DFT results

compound, case, functional, remark, "ΔEb (positive if bound) with respect to H_i 5.3 Å deep in the GaN, EF = E_CBM(GaN) [eV]"
Si on Ga's site with added H near the interface of pseudomorphic Al0.25Ga0.75N on GaN(0001), "3.6 Å into the GaN from interface 1, the Ga face, (0001), of GaN against Al0.25Ga0.75N", DFT (r2SCAN), one site in one model; not checked against measurements, 0.64